Simulation summary

Within PET-MAD-S 1.6 (machine-learned potential), a Ge dopant on a C site (next to 2 Hf, 1 Mo and 3 Zr) in HfZr2MoC4 (P-1) (on 1 of 16 sublattice sites) is found to have a substitution energy of 2.91 eV.
Within r2SCAN, a Be dopant on a Ga site (site 2 of 3) in InGa2As3 (Pmm2) (on 1 of 8 sublattice sites) (remark: doubtful) is found to have a substitution energy of 0.84 eV.